With r²SCAN, we obtain for Pr4O4Se3 (Amm2, no. 38) (T/K = 300) a median speed (heat carriers along the worst direction) of 1.8 km/s and a median lifetime (heat carriers along the worst direction) of 25 ps.